Calculated properties

BiLa5 (Cmmm) by r2SCAN meta-GGA -> calculated E_gap 0.00 eV
Ca2Rh3CuSb4 (P-4m2) by r2SCAN meta-GGA -> calculated E_gap 0.00 eV